At the r2SCAN meta-GGA level, Ni12AlGe3 (P4/mmm) shows a Ni–Ge nearest-neighbor distance of 2.49 Å, a nearest-neighbour spacing d(Ni–Ni) of 2.49 Å and a Ni–Al nearest-neighbor distance of 2.50 Å.
According to r2SCAN+rVV10, Zr2AsSe6 (C2/m) has an As–Se nearest-neighbor distance of 2.65 Å and a Zr–Se nearest-neighbor distance of 2.66 Å.
According to r2SCAN meta-GGA, orthorhombic InIr₂Sc₆ (Immm) has a Sc–Ir nearest-neighbor distance of 2.59 Å, an Ir–In nearest-neighbor distance of 2.99 Å and a Sc–In nearest-neighbor distance of 2.99 Å.
According to r2SCAN meta-GGA, monoclinic PtPd₅Mn₄ (C2/m) has a Mn–Pd nearest-neighbor distance of 2.65 Å, a Mn–Pt nearest-neighbor distance of 2.69 Å and a Pd–Pt nearest-neighbor distance of 2.73 Å.